DFT results

When BaPb3Se4 (Pm-3m) is calculated with DFT-PBEsol, the energy of formation is -0.89 eV/atom.
We ran DFT-PBE on osmium diselenide (P42/mnm) (remark: doubtful: it includes the strain energy of another functional's geometry) and found that its energy of formation is 0.07 eV/atom. In the lab, OsSe2 (Pa-3) shows a formation enthalpy of -0.415 eV/atom (298 K).
When Hf3VN4 (P4/mmm) is calculated with DFT (LDA) (remark: doubtful), the energy of formation is -1.90 eV/atom.
When Al4As3Sb (P-43m) is calculated with MS2 (remark: doubtful: it includes the strain energy of another functional's geometry), the energy of formation is -0.48 eV/atom.
When AlN3ScY (P3m1) is calculated with DFT (LDA), the energy of formation is -1.84 eV/atom.
When Al2N4ScY (P4mm) is calculated with DFT-PBEsol, the energy of formation is -1.48 eV/atom.
We ran DFT (r2SCAN) on ZrTi2C3 (I4/mmm) and found that its energy of formation is -0.97 eV/atom.
We ran DFT (LDA) on Ge2Si (I41/amd) and found that its energy of formation is 0.01 eV/atom.
We ran MACE-MPA-0 (machine-learned potential) on BaCu2Se2 (I4/mmm) and found that its energy of formation is -0.86 eV/atom.
We ran DFT-PBEsol on C2Ta3W (P3m1) and found that its energy of formation is -0.53 eV/atom.
When AlCuIr2 (P3m1) is calculated with DFT-PBE, the energy of formation is -0.13 eV/atom.
We ran DFT-PBE on Al2GaN4Sc (P-42m) and found that its energy of formation is -1.19 eV/atom.
When Mo3N4Ru (P-6m2) is calculated with RPBE (remark: doubtful: it includes the strain energy of another functional's geometry), the energy of formation is -0.11 eV/atom.
When Ca3NSb (Pm-3m) is calculated with DFT-PBEsol, the energy of formation is -1.18 eV/atom.
When O8Sn3W (Immm) is calculated with LAK (remark: doubtful: it includes the strain energy of another functional's geometry), the energy of formation is -1.97 eV/atom.
We ran DFT-PBE on Si5Sn3 (P-43m) and found that its energy of formation is 0.14 eV/atom.